DFT results

1. Mn2PtGe [P4/mmm], Zn substituting for Ge, 1 in 8: PBEsol+DMFT largest lasting moment of a d shell in the paramagnet 3.483 μB, largest instantaneous moment of a d shell 3.651 μB
2. Co3Pd2 [P63/mmc], In atom occupying a Pd lattice site, dopant: In, 25%: PBEsol+DMFT largest lasting moment of a d shell in the paramagnet 1.778 μB, largest instantaneous moment of a d shell 1.935 μB
3. HfNiP [P63/mmc], (11-20)-oriented surface, 3.7 Å thick: PBEsol+DMFT largest lasting moment of a d shell in the paramagnet 0.047 μB, largest instantaneous moment of a d shell 0.991 μB, mass enhancement of the quasiparticles 1.107
4. K2AuMnBr6 [P-1], Pb atom occupying a K lattice site, 1 out of 6: PBEsol+DMFT largest lasting moment of a d shell in the paramagnet 4.657 μB, largest instantaneous moment of a d shell 4.696 μB
5. MnCo [P-3m1], (10-10) surface, 6.3 Å film: PBEsol+DMFT largest lasting moment of a d shell in the paramagnet 2.322 μB, largest instantaneous moment of a d shell 2.929 μB
6. Ru2Pt2NiAl5 [P4/mmm], neutral Ru vacancy, 40-atom supercell: PBEsol+DMFT largest lasting moment of a d shell in the paramagnet 0.080 μB, largest instantaneous moment of a d shell 1.363 μB
7. IrCo2Al [P4/mmm]: PBEsol+DMFT largest lasting moment of a d shell in the paramagnet 0.314 μB, largest instantaneous moment of a d shell 1.464 μB, mass enhancement of the quasiparticles 1.454
8. cubic perovskite BaMoO3, Se atom occupying a Mo lattice site, dopant: Se, 25%: PBEsol+DMFT largest lasting moment of a d shell in the paramagnet 0.914 μB, largest instantaneous moment of a d shell 1.897 μB
9. LaTiPt2Zn [I-4m2]: PBEsol+DMFT largest lasting moment of a d shell in the paramagnet 0.328 μB, largest instantaneous moment of a d shell 1.645 μB, mass enhancement of the quasiparticles 1.162
10. W2CrSe4Te2 [P3m1], Bi atom occupying a Se lattice site (site 1 of 4), 1 out of 16: PBEsol+DMFT largest lasting moment of a d shell in the paramagnet 3.097 μB, largest instantaneous moment of a d shell 3.402 μB
11. CuSnZnMnSe4 [C2]: PBEsol+DMFT largest lasting moment of a d shell in the paramagnet 4.312 μB, largest instantaneous moment of a d shell 4.371 μB
12. Mn2CoSn [F-43m], (110)-oriented surface, 6.3 Å thick: PBEsol+DMFT largest lasting moment of a d shell in the paramagnet 3.597 μB, largest instantaneous moment of a d shell 3.734 μB
13. Co3Si [Pm-3m]: PBEsol+DMFT largest lasting moment of a d shell in the paramagnet 0.478 μB, largest instantaneous moment of a d shell 1.495 μB, mass enhancement of the quasiparticles 1.829
14. Zr6CuSb2 [P-62m]: PBEsol+DMFT largest lasting moment of a d shell in the paramagnet 0.015 μB, largest instantaneous moment of a d shell 0.532 μB
15. VNCl4 [P-1], O atom occupying a N lattice site, 1 out of 6: PBEsol+DMFT largest lasting moment of a d shell in the paramagnet 1.096 μB, largest instantaneous moment of a d shell 1.723 μB
16. Mg2Co3Ga [P63/mmc], (10-10)-oriented surface, 4.2 Å thick: PBEsol+DMFT largest lasting moment of a d shell in the paramagnet 1.249 μB, largest instantaneous moment of a d shell 1.659 μB, mass enhancement of the quasiparticles 3.056